Formula	Case	Theory	Remark	Result
the aqueous equilibrium [Zr(OH)2(H2O)6]²⁺ + C2H5NO2 ⇌ [Zr(C2H5NO2)(OH)2(H2O)4]²⁺ + 2 H2O	ligand, in any protonation state: glycinate	ωB97M-V/SMD//B3LYP-D4 with no outer waters	not checked against measurements, and ωB97M-V/SMD's mean absolute error on binding constants is 8.1 log units	log_10 K (25 °C) 6.9; standard Gibbs energy of reaction (ΔrG°) at 25 °C -39.2 kJ mol⁻¹
cyclo[CH(SiCl2)CHCHCHCH] on Ni-terminated δ-Ni2Si(100) (axes b < a < c)	-	rev-vdW-DF2	-	length of the longest C-C bond within the adsorbed species 1.52 Å